{"formula": "oxygen vacancy in amorphous In–Zn–O (In:Zn = 1:2)", "case": "156-atom supercell, sample 1", "xc": "DD-PBE0", "remark": "a learned potential made the glass; not checked against measurements", "migration energy for long-range transport measured from the global-minimum site, charge state +2 [eV]": 1.30}
{"formula": "oxygen vacancy (V_O) in amorphous indium gallium zinc oxide with In:Ga:Zn = 10:1:1", "case": "177-atom supercell, sample 4", "xc": "HISS", "remark": "a learned potential made the glass; not checked against measurements; a lower path may be missing", "migration energy for long-range transport measured from the global-minimum site, charge state +2 [eV]": 1.33}
{"formula": "interstitial H in amorphous InGaZnO4 of low density (5.24 g/cm³)", "case": "168-atom sample no. 1", "xc": "HISS", "remark": "a learned potential made the glass; the activation energy is too high, to judge by measurements", "migration energy for long-range transport measured from the global-minimum site, charge state +1 [eV]": 1.27}
{"formula": "interstitial hydrogen in amorphous indium zinc oxide (In:Zn = 2:1)", "case": "168-atom supercell, sample 2", "xc": "r²SCAN", "remark": "a learned potential made the glass; the activation energy is too high, to judge by measurements", "migration energy for long-range transport measured from the global-minimum site, charge state +1 [eV]": 1.34}